With r2SCAN meta-GGA, we obtain for Pa₃Te in Pm3̄m, #221 a magnetic moment of 0.00 μ_B/atom. With r2SCAN+rVV10, we obtain for Tl₂CaS₂ in R3̄m, #166 a magnetic moment of 0.00 μ_B/atom. Calculations on TaSiAs in P4/nmm, #129 with rev-vdW-DF2 yield a magnetic moment of 0.00 μ_B/atom. With r2SCAN meta-GGA, we obtain for Y3Rh2B14 in P2/m a magnetic moment of 0.00 μ_B/atom. With r2SCAN meta-GGA, we obtain for MgP₂O₆ in C2/c, #15 a magnetic moment of 0.00 μ_B/atom. With r2SCAN meta-GGA, we obtain for MgInPO4 in Pna21 a magnetic moment of 0.00 μ_B/atom. With r2SCAN meta-GGA, we obtain for CaRhH₃ in P6₃/mmc, #194 a magnetic moment of 0.00 μ_B/atom. With r2SCAN meta-GGA, we obtain for LiTiRhSn in F4̄3m, #216 a magnetic moment of 0.00 μ_B/atom. Calculations on LiNi₂Ga₃ in P6/mmm, #191 with r2SCAN meta-GGA yield a magnetic moment of 0.00 μ_B/atom. Calculations on SrTiSi₂O₇·3H₂O in P1, #1 with r2SCAN meta-GGA yield a magnetic moment of 0.00 μ_B/atom. Calculations on ZrRuH in P4/mmm, #123 with DFT (PBE) yield a magnetic moment of 0.00 μ_B/atom. With r2SCAN meta-GGA, we obtain for CsLuCdTe₃ in Cmcm, #63 a magnetic moment of 0.00 μ_B/atom.